DFT results

rhombohedral AgSbTe2 by r2SCAN+rVV10 (remark: doubtful) → mean Fermi velocity 6.057 10⁵ m/s
4H-Ag (P6_3/mmc), initial space group P63/mmc by GGA-PBE (remark: doubtful) → mean Fermi velocity 13.90 10⁵ m/s
RuRh (Pm-3m) by GGA-PBE → mean Fermi velocity 3.397 10⁵ m/s, spin polarisation near the Fermi level -35.91 %, largest spin moment on one atom 0.572 μB, energy relative to the P2/m structure 512.3 meV/atom
GdIn3 (Pm-3m) by LDA+U (remark: doubtful) → mean Fermi velocity 6.412 10⁵ m/s, spin polarisation near the Fermi level -6.33 %
NiSe (P4_2/mmc), under uniaxial strain of +1.5% in the [001] direction by r2SCAN+SOC → mean Fermi velocity 1.496 10⁵ m/s
WSe3 (Pm-3m) by rev-vdW-DF2 (remark: doubtful) → mean Fermi velocity 5.496 10⁵ m/s, energy relative to the P-421m structure 233.4 meV/atom
FeIr3 (Pm-3m) by LDA (remark: not the ground state; doubtful) → mean Fermi velocity 3.494 10⁵ m/s
hcp Co by AM05 (remark: doubtful) → mean Fermi velocity 3.468 10⁵ m/s
TaVP2 (Pmm2) by GGA-PBEsol (remark: doubtful) → mean Fermi velocity 2.809 10⁵ m/s
InAlNSb (P3m1), shear strain of +1.5% between the [11-20] and [1-100] directions by r²SCAN (remark: doubtful) → mean Fermi velocity 4.352 10⁵ m/s
LuTl3 (Pm-3m) by rSCAN → mean Fermi velocity 7.496 10⁵ m/s
Co2PBr (P-6m2), -1.5% (0001) biaxial strain, out-of-plane dimension fixed by GGA-PBE → mean Fermi velocity 2.157 10⁵ m/s, energy relative to the unstrained cell 5.814 meV/atom, mean in-plane stress, positive in tension -4.338 GPa
InBSb2 (R3m), under 1.5 GPa by r2SCAN+D4 (remark: doubtful) → mean Fermi velocity 4.367 10⁵ m/s
WC-type VN (P-6m2) by LDA → mean Fermi velocity 2.575 10⁵ m/s
P2TeSe (R-3m) by r²SCAN (remark: doubtful) → mean Fermi velocity 13.33 10⁵ m/s
Ta2ZnSn (Pmmm) by GGA-PBE (remark: doubtful) → mean Fermi velocity 4.601 10⁵ m/s
MgRuP2 (R3m) by r²SCAN → mean Fermi velocity 3.586 10⁵ m/s
In2NP (P-6m2) by optB88-vdW → mean Fermi velocity 2.180 10⁵ m/s
MgSi3 (P-6m2) by LDA (remark: doubtful) → mean Fermi velocity 11.11 10⁵ m/s
TaVCSn (Pmm2) by LAK (remark: doubtful) → mean Fermi velocity 3.276 10⁵ m/s
PtAg (P6_3/mmc), constrained to the CoAg lattice by GGA-PBEsol → mean Fermi velocity 9.114 10⁵ m/s
RuAl (Pm-3m), constrained to the NiAl lattice by GGA-PBE (remark: doubtful) → mean Fermi velocity 6.264 10⁵ m/s
InBi (Pmmn), (001) in-plane biaxial strain of -3% by GGA-PBEsol (remark: doubtful) → mean Fermi velocity 9.319 10⁵ m/s, energy relative to the unstrained cell 6.621 meV/atom
L10 NiCu by r²SCAN → mean Fermi velocity 3.145 10⁵ m/s
delta-TaN by GGA-PBEsol → mean Fermi velocity 10.34 10⁵ m/s
L12-ordered Cu3Ag, (001) in-plane biaxial strain of +1% by r²SCAN (remark: doubtful) → mean Fermi velocity 9.044 10⁵ m/s
Sn (Fm-3m) by GGA-PBEsol (remark: doubtful) → mean Fermi velocity 14.81 10⁵ m/s
IrAl3 (R-3m), under uniaxial strain of -2.4% in the [1-100] direction by LAK (remark: doubtful) → mean Fermi velocity 6.950 10⁵ m/s
ZrMoN2 (P-3m1), (11-20) in-plane biaxial strain of +3% by LDA (remark: doubtful) → mean Fermi velocity 3.182 10⁵ m/s
GdIn (Pm-3m) by GGA-PBEsol → mean Fermi velocity 3.797 10⁵ m/s, largest spin moment on one atom 6.836 μB
Bi (Im-3m) by GGA-PBEsol (remark: doubtful) → mean Fermi velocity 13.74 10⁵ m/s, energy relative to the C2/m structure 70.76 meV/atom
CaSnPb2 (P4/mmm) by LAK (remark: doubtful) → mean Fermi velocity 6.095 10⁵ m/s